Calculated properties

ordered Hf0.5Zr0.5S2, freestanding sheet, +1.6% uniaxial strain along a shortest lattice vector by HSE06@PBE -> theoretical Eg (direct) 2.144 eV
cubic CsMgF3 (Pm-3m), +1.6% biaxial strain in the (001) plane by HSE06@PBE -> theoretical Eg (direct) 8.971 eV